| crystal | space group | theory | mean distance from Pt to its 12 nearest neighbours [Å] |
|---|---|---|---|
| IrPtRh4Co6 | P1, no. 1 | r2SCAN | 2.630 |